crystal  space group  method  directionally averaged hole effective mass (harmonic mean) [m_e]  Voigt–Reuss–Hill shear modulus [GPa]  aggregate Young's modulus Y (VRH) [GPa]  C11 [GPa]  C12 [GPa]
LiBa2AgAs2  P-6m2  PBEsol  0.091  31.24  76.45  100.5  27.39